Calculated properties

1. Al1 Co2 Ta1 (space group #123): DFT-PBEsol orientationally averaged ρλ figure of merit 8.347 10⁻¹⁶ Ω m², basal-plane ρλ 8.416 10⁻¹⁶ Ω m², ρ0 × λ (∥ c) 8.213 10⁻¹⁶ Ω m², νH 0.300, isotropic aggregate VP 5.689 km/s, S-wave velocity of the polycrystalline material 3.043 km/s
2. Pd1 Pt1 Sn2 (space group #164): DFT-PBEsol orientationally averaged ρλ figure of merit 9.864 10⁻¹⁶ Ω m², basal-plane ρλ 8.021 10⁻¹⁶ Ω m², ρ0 × λ (∥ c) 18.26 10⁻¹⁶ Ω m², νH 0.364, isotropic aggregate VP 4.068 km/s, S-wave velocity of the polycrystalline material 1.881 km/s
3. Hf2 Li1 (space group #139): DFT (r2SCAN) orientationally averaged ρλ figure of merit 17.68 10⁻¹⁶ Ω m², basal-plane ρλ 17.25 10⁻¹⁶ Ω m², ρ0 × λ (∥ c) 18.61 10⁻¹⁶ Ω m², νH 0.244, isotropic aggregate VP 3.016 km/s, S-wave velocity of the polycrystalline material 1.754 km/s
4. Al1 Cu1 (space group #194): DFT (r2SCAN) orientationally averaged ρλ figure of merit 10.27 10⁻¹⁶ Ω m², basal-plane ρλ 10.05 10⁻¹⁶ Ω m², ρ0 × λ (∥ c) 10.74 10⁻¹⁶ Ω m², νH 0.317, isotropic aggregate VP 5.827 km/s, S-wave velocity of the polycrystalline material 3.015 km/s